DFT results

Crystal & Symmetry & Case & Functional & Remark & Result \\
\hline
excess argon atom in a-Ta$_{4}$N$_{5}$ & - & averaged over structural models & r2SCAN & not checked against measurements; a most stable site has a host atom moved to another place, and a lower one may have been missed; a cell of the glass isn't fully settled; a learned potential made the glass & zero-point correction to the solution energy at the most stable site (from Ar gas) 0.04 eV \\
amorphous In-Ga-Zn oxide (In:Ga:Zn = 1:3:6) & - & Ga atom (bonded to 4 O; 3.65 Å from the defect) at an O vacancy holding two H (charge 0; as two H on metals; the missing O was bonded to 1 Ga and 3 Zn; nearest metals Ga at 1.6 Å, Zn at 2.1 Å, Zn at 2.2 Å, Zn at 2.7 Å and Zn at 3.4 Å) & r2SCAN & such values missed their lab check; a learned potential made the glass; the sign means little, as η is near 1 & ⁷¹Ga C_Q -19.8 MHz; asymmetry parameter η of the electric field gradient tensor 0.99 \\
In-Ga-Zn oxide (amorphous, 1:3:2 metal atomic ratio) & - & O atom (neighbours Ga at 1.85 Å (which has 4 O), Zn at 2.07 Å (5 O), In at 2.09 Å (5 O); 2.43 Å from the defect) at an O vacancy (charge +2; the missing O was bonded to 1 In and 2 Ga; nearest metals Ga at 2.4 Å, In at 2.5 Å, Ga at 2.5 Å, Zn at 2.9 Å and Zn at 3.3 Å) & r2SCAN ΔSCF & not checked against measurements; a learned potential made the glass; without the cell's charged background, about 0.2 eV higher per unit of positive charge & O 1s chemical shift in binding energy, referenced to the average of all O sites in the defect-free film -0.06 eV \\
ZrSi$_{2}$ & Cmcm, orthorhombic & Sb incorporated on the Zr sublattice (SbZr), chemical potentials bounded by the elemental phases or spontaneous vacancy formation, competing compounds not considered & PBEsol on r2SCAN geometries & not checked against measurements & heat of solution of bulk antimony at the Zr-rich limit 5.19 eV; heat of solution of bulk antimony at the Si-rich limit 2.91 eV \\
the reaction Ru(chd)(CO)* → Ru(chd)* + CO* on Ru(10-11) & - & chd: 1,3-cyclohexadiene & optB88-vdW//rev-vdW-DF2 & the same calculation in rev-vdW-DF2 missed its lab check; an adsorbate's ring lies on the surface, and has nearly left its metal; the barrier may be far too high, as the path may not begin at the reactant's lowest pose & activation energy from the adsorbed reactant 0.47 eV \\
HfSi$_{2}$ & Cmcm, orthorhombic & unsupported nanowire of diameter 0.58 nm with its axis along [001], made, 6 atoms per unit cell, composition Hf$_{2}$Si$_{4}$ & r2SCAN & not checked against measurements & energy per atom relative to the bulk crystal at 0 K 1.193 eV atom⁻¹; surface excess energy based on nominal area at 0 K 1.72 J/m² \\
monoclinic ZrO$_{2}$ & - & Ti-O pair (Ti$_{\mathrm{Zr}}$–O$_{\mathrm{i}}$), ground-state configuration in each charge state & r2SCAN & the supercell may bias an open shell's anisotropy; not checked against measurements & biaxial strain coefficient of the formation energy ((001) plane, tensile strain positive) in charge state +1, Fermi energy at the valence-band maximum 99 meV/%; formation energy strain slope, uniaxial tension ∥ [100], q = +1, E$_{F}$ − E$_{VBM}$ = 0 -3 meV/% \\
the aqueous half-reaction [TiF(OH)4]⁻ + e⁻ ⇌ [TiF(OH)4]²⁻ & - & - & ωB97M-V/SMD//B3LYP-D4 with no outer waters and a literature proton hydration energy & this method missed its lab check; the method's mean absolute error on like measurements is 0.49 V & standard potential E° vs. SHE -1.39 V \\